[mBEEF] RuCoSi (space group P4/nmm) (remark: doubtful): average volume per atom = 11.8 A^3/atom
[r²SCAN] TaCoIrAl₅ (space group P1): average volume per atom = 14.4 A^3/atom
[r²SCAN+D4+SOC] CaAgSb (space group Pnma), +1.5% biaxial strain in the (001) plane, other dimensions held: E(ε) − E(0) = 4.330 meV/atom, direction-averaged in-plane stress σip (positive for tension) = 1.806 GPa
[HSE] K₂NaLaF₆ (space group P4/mbm): energy relative to the I4/m ordering = 32.71 meV/atom